Computed values

Compound & Space group & System & Theory & Remark & Result \\
\hline
ZrTaC2 & P4/nmm & (100) surface, 4.8 Å film & r2SCAN+SOC & doubtful: it includes the strain energy of another functional's geometry & surface energy 3.51 J/m2 \\
Sc2Fe3Al & P63/mmc & (10-10) surface, 12.9 Å film & HSE & doubtful: it includes the strain energy of another functional's geometry & surface energy 1.60 J/m2 \\
monoclinic LuSeO₃F & P2₁/m, No. 11 & (010) surface plane, 13.8 Å film & r²SCAN & - & surface energy 0.50 J/m2 \\
ZrIn2Al & I4/mmm & (100) surface, 6.2 Å film & GGA-PBEsol & - & work function 4.29 eV \\